First-principles data

Task: estimate the TASK on r²SCAN+rVV10 geometries result for a shorted capacitor of polar (Pca21) Hf0.5Zr0.5O2 (111) between Rh(111) electrodes (6 cation planes thick, ordered alloy, fcc Rh strained to fit the film, abrupt single-domain model, polarization counted from cubic fluorite, with 1/2 H added for each outermost cation at its top interface) (remark: not checked against measurements; such voltages were far off in lab checks, mostly with the wrong sign).
Answer: internal bias voltage at zero displacement field (top minus bottom electron barrier height) 0.04 V